First-principles data

Q: What does r²SCAN+rVV10 give for C6H3B3F9K3 [No. 2]?
A: The shear modulus is 8.1 GPa, the Young's modulus is 21.6 GPa, the Poisson ratio is 0.33, the density is 2.17 g/cm³, the hydrostatic bulk modulus is 19.8 GPa and the universal anisotropy index is 2.4.

Q: What does r²SCAN give for Hf2IrGe [No. 11]?
A: The shear modulus is 65.1 GPa, the Young's modulus is 171 GPa, the Poisson ratio is 0.31, the density is 13.8 g/cm³, the hydrostatic bulk modulus is 146 GPa and the universal anisotropy index is 1.3.

Q: What does r²SCAN give for CaAlTeO6 [No. 163]?
A: The shear modulus is 49.7 GPa, the Young's modulus is 130 GPa, the Poisson ratio is 0.31, the density is 4.36 g/cm³, the hydrostatic bulk modulus is 101 GPa and the universal anisotropy index is 0.73.

Q: What does r²SCAN give for Hf2Fe3Ir [No. 166]?
A: The shear modulus is 95.3 GPa, the Young's modulus is 243 GPa, the Poisson ratio is 0.27, the density is 13.1 g/cm³, the hydrostatic bulk modulus is 180 GPa and the universal anisotropy index is 0.27.

Task: estimate the r²SCAN result for Rh3IrPt4 [No. 139].
Answer: shear modulus 119 GPa, Young's modulus 313 GPa, Poisson ratio 0.32, density 18.3 g/cm³, hydrostatic bulk modulus 288 GPa and universal anisotropy index 0.24

Task: estimate the r²SCAN result for CuAu6Sn [No. 123].
Answer: shear modulus 7.0 GPa, Young's modulus 20.6 GPa, Poisson ratio 0.47, density 16.1 g/cm³, hydrostatic bulk modulus 129 GPa and universal anisotropy index 0.38

Task: estimate the r²SCAN+rVV10 result for C16H12CdN2O8 [P2/c].
Answer: shear modulus 7.3 GPa, Young's modulus 19.5 GPa, Poisson ratio 0.33, density 1.92 g/cm³, hydrostatic bulk modulus 12.3 GPa and universal anisotropy index 5.8

Q: What does r²SCAN give for V3Mo3B4 [No. 38]?
A: The shear modulus is 212 GPa, the Young's modulus is 514 GPa, the Poisson ratio is 0.21, the density is 7.62 g/cm³, the hydrostatic bulk modulus is 298 GPa and the universal anisotropy index is 0.03.

Task: estimate the r²SCAN+rVV10 result for Tl2PtBr2Cl2 [No. 25].
Answer: shear modulus 9.2 GPa, Young's modulus 23.9 GPa, Poisson ratio 0.29, density 6.32 g/cm³, hydrostatic bulk modulus 19.2 GPa and universal anisotropy index 0.28

Task: estimate the r²SCAN result for ScCuSi [No. 189].
Answer: shear modulus 83.4 GPa, Young's modulus 203 GPa, Poisson ratio 0.22, density 4.90 g/cm³, hydrostatic bulk modulus 120 GPa and universal anisotropy index 0.15
In the lab, it shows a density of 4.85 g/cm³ (Fe2P type, X-ray density, X-ray powder diffraction).

Q: What does r²SCAN give for La2Rh2In [Immm]?
A: The shear modulus is 16.5 GPa, the Young's modulus is 46.6 GPa, the Poisson ratio is 0.41, the density is 8.45 g/cm³, the hydrostatic bulk modulus is 89.5 GPa and the universal anisotropy index is 2.0.

Task: estimate the r²SCAN+rVV10 result for Na3InCl6 [No. 163].
Answer: shear modulus 9.0 GPa, Young's modulus 24.0 GPa, Poisson ratio 0.33, density 2.65 g/cm³, hydrostatic bulk modulus 23.0 GPa and universal anisotropy index 0.16

Task: estimate the r²SCAN result for novgorodovaite (Ca2(C2O4)Cl2·2H2O).
Answer: shear modulus 27.1 GPa, Young's modulus 68.5 GPa, Poisson ratio 0.26, density 2.43 g/cm³, hydrostatic bulk modulus 43.7 GPa and universal anisotropy index 1.2

Q: What does r²SCAN give for IrPtAl2 [No. 65]?
A: The shear modulus is 104 GPa, the Young's modulus is 270 GPa, the Poisson ratio is 0.30, the density is 13.2 g/cm³, the hydrostatic bulk modulus is 228 GPa and the universal anisotropy index is 0.55.

Task: estimate the r²SCAN result for CrRh5Ga4 [No. 47].
Answer: shear modulus 81.6 GPa, Young's modulus 216 GPa, Poisson ratio 0.32, density 10.3 g/cm³, hydrostatic bulk modulus 202 GPa and universal anisotropy index 0.32

Q: What does r²SCAN+rVV10 give for BaSrS2 [P4/mmm]?
A: The shear modulus is 30.3 GPa, the Young's modulus is 75.5 GPa, the Poisson ratio is 0.25, the density is 3.98 g/cm³, the hydrostatic bulk modulus is 49.9 GPa and the universal anisotropy index is 0.79.